r²SCAN0 run on O8Si3Sr2 in P2_1/c finished: volume = 14 Å^3/atom